DFT results

At the AM05 level, Ti3Co2Ga3 [P31m] shows a N(E) within ~0.4 eV of E_F of 0.611 states/eV per atom.
According to PET-MAD-S 1.6 (machine-learned potential), a (010)-oriented surface of Ga₂Ca₃Ge₄ [C2/m] (t_film = 8.2 Å) has a surface formation energy of 0.9 J/m2.
According to r2SCAN, Al substituting for Si (next to 6 Ni and 2 Si) in Ni₄GeSi₃ [Cmc2₁] (8.33% Al doping) has a unit-cell edge length a of 6.681 Å, a b-axis lattice constant of 11.33 Å, a lattice constant c of 5.202 Å, a mean dopant-site bond length (CN = 8) of 2.507 Å and a relative variation of the volume per atom of 0.468 %.
According to SevenNet-0 (machine-learned potential), SnPd₂Ca [P6₃/mmc] has a VRH shear modulus G of 25.38 GPa, a VRH-averaged elastic modulus E of 68.00 GPa, an elastic stiffness c11 of 136.4 GPa, an elastic stiffness c12 of 80.14 GPa, an elastic stiffness c13 of 47.89 GPa and an elastic stiffness c33 of 70.40 GPa.
According to r2SCAN, a (112̄0)-oriented surface of Cu₂AgNi [R3m] (t_film = 5.3 Å) has a N(E) within ~0.2 eV of E_F of 0.539 states/eV per atom and a largest atomic spin magnetic moment of 0.724 Bohr magnetons.
At the mBEEF level, a (110)-oriented surface of HfH₂Se₂ [C2/m] (t_film = 13.2 Å) (remark: doubtful: it includes the strain energy of another functional's geometry) shows a surface formation energy of 0.3 J/m2.
According to HSE06, the (001) surface of CdTe [Pnma] (11.5 Å film) has a calculated smallest valence-to-conduction band gap at the same k-point of 2.019 eV. In the lab, bulk CdTe (cubic, F-43m) shows a band gap of 1.44 eV (direct).
At the TM level, Al₂WTi₄C₃ [R3m] shows a N(E) within ~0.4 eV of E_F of 0.344 states/eV per atom.
At the r²SCAN+rVV10 level, a (101̄0)-oriented surface of RhLiRb₂Br₆ [P3̄m1] (t_film = 12.6 Å) shows an IP of 5.5 eV.
According to optPBE-vdW, In substituting for Zn (site 3 of 6) in Zn₆Mg₂S₇Se [P3m1] (on 1 of 18 sublattice sites) (remark: doubtful: the moment doesn't fit the electron count, so bands are partly filled on this k-mesh) has a net magnetic moment of the simulation cell (spin only) of 0.875 Bohr magnetons and a largest atomic spin magnetic moment of 0.207 Bohr magnetons.
According to GFN1-xTB (tight binding), As substituting for Se (site 7 of 8) in Mo₃TaSe₈ [Pm] (6.25% As doping) (remark: doubtful: the average over energy may be far from the value at the Fermi level itself, and can even change the other way) has a N(E) within ~0.4 eV of E_F of 0.517 states/eV per atom.
At the HSE03 level, a (001) film of Ni₂Co (around 10 Å in thickness) shows a vacuum work function of 4.5 eV.
At the r2SCAN level, Pd₄Fe₁₀CrV [Cmmm] (remark: doubtful: it includes the strain energy of another functional's geometry) shows an E_form of 0.1 eV per atom.
According to BEEF-vdW, a neutral Si interstitial in SnSi₆ [C2/m] (Sn-rich limit, 42-atom supercell) (remark: doubtful: it includes the strain energy of another functional's geometry) has an E_f of 3.4 eV.
According to r²SCAN+SOC, Hf substituting for Pt in A15 PtNb₃ (on 1 of 8 sublattice sites) has a N(E) within ~0.4 eV of E_F of 0.942 states/eV per atom.
At the SevenNet-0+D3(BJ) (machine-learned potential) level, In₄SeS₃ [P1] (remark: doubtful: it relaxed to a cell whose proportions differ from the given one's by over 8%) shows an incompressibility of 36 GPa.